Computed values

[PBEsol + Landauer transport] fcc Cu Σ13 (431)[-111] symmetric tilt GB with Al at the boundary, substitutional (Cu replaced), solute loading 3.07 atoms per nm² (remark: the same calculation in r2SCAN missed its lab check on pure metals' clean boundaries; may not be converged): impurity-induced excess boundary resistance (resistance × area) = 0.034 fΩ m², ASR (area-specific resistance) = 0.175 fΩ m², mean reflection coefficient for electrons = 16.8 %, ballistic Landauer conductance per unit area = 0.9633 ×10¹⁵ S/m²
[PBEsol + Landauer transport] Ta at a (10-11)[1-210] STGB in hcp Ru, substitutional (Ru replaced), solute loading 2.53 atoms per nm² (remark: the same calculation in r2SCAN missed its lab check on pure metals' clean boundaries; may not be converged): impurity-induced excess boundary resistance (resistance × area) = 0.117 fΩ m², ASR (area-specific resistance) = 0.401 fΩ m², mean reflection coefficient for electrons = 39.3 %, ballistic Landauer conductance per unit area = 0.9807 ×10¹⁵ S/m²
[LAK + Landauer transport] B solute at the fcc Rh Σ7 (321)[-111] STGB, interstitial, 1.23 solute atoms/nm² (remark: the same calculation in r2SCAN missed its lab check on pure metals' clean boundaries; may not be converged): impurity-induced excess boundary resistance (resistance × area) = -0.007 fΩ m², ASR (area-specific resistance) = 0.488 fΩ m², mean reflection coefficient for electrons = 53.2 %, ballistic Landauer conductance per unit area = 1.090 ×10¹⁵ S/m²
[r²SCAN + Landauer transport] C at the Σ13 (510)[001] symmetric tilt grain boundary in bcc Mo, interstitial, 1.32 solute atoms per nm² (remark: this method missed its lab check on pure metals' clean boundaries; may not be converged): impurity-induced excess boundary resistance (resistance × area) = -0.002 fΩ m², ASR (area-specific resistance) = 0.586 fΩ m², mean reflection coefficient for electrons = 42.0 %, ballistic Landauer conductance per unit area = 0.7163 ×10¹⁵ S/m²
[LAK + Landauer transport] substitutional Mo on the Al site at the Σ5(310)[001] symmetric tilt grain boundary of CsCl-type RuAl, areal solute density 3.55 atoms/nm² (remark: the same calculation in r2SCAN missed its lab check on pure metals' clean boundaries; the solute hardly binds there; the solute's site lies off the boundary plane; may not be converged): impurity-induced excess boundary resistance (resistance × area) = 0.13 fΩ m², ASR (area-specific resistance) = 2.70 fΩ m², mean reflection coefficient for electrons = 77.9 %, ballistic Landauer conductance per unit area = 0.2880 ×10¹⁵ S/m²
[PBEsol + Landauer transport] interstitial F solute at the Σ5 symmetric tilt grain boundary with boundary plane (210) and tilt axis [001] in L1_2-structured Al3Sc, areal solute density 0.89 atoms/nm² (remark: the same calculation in r2SCAN missed its lab check on pure metals' clean boundaries): impurity-induced excess boundary resistance (resistance × area) = 0.26 fΩ m², ASR (area-specific resistance) = 1.74 fΩ m², mean reflection coefficient for electrons = 50.2 %, ballistic Landauer conductance per unit area = 0.2881 ×10¹⁵ S/m²
[PBEsol + Landauer transport] interstitial B at the Σ9 (221)[1-10] symmetric tilt grain boundary in CsCl-type NiAl, 1.35 solute atoms per nm² (remark: the same calculation in r2SCAN missed its lab check on pure metals' clean boundaries; a lower structure may exist; may not be converged): impurity-induced excess boundary resistance (resistance × area) = 0.12 fΩ m², ASR (area-specific resistance) = 1.18 fΩ m², mean reflection coefficient for electrons = 55.6 %, ballistic Landauer conductance per unit area = 0.4719 ×10¹⁵ S/m²
[PBEsol + Landauer transport] phosphorus at a Σ3 (112)[1-10] symmetrical tilt grain boundary in face-centered cubic iridium, interstitial, 1.38 solute atoms/nm² (remark: the same calculation in r2SCAN missed its lab check on pure metals' clean boundaries; may not be converged): impurity-induced excess boundary resistance (resistance × area) = -0.060 fΩ m², ASR (area-specific resistance) = 0.502 fΩ m², mean reflection coefficient for electrons = 50.2 %, ballistic Landauer conductance per unit area = 1.001 ×10¹⁵ S/m²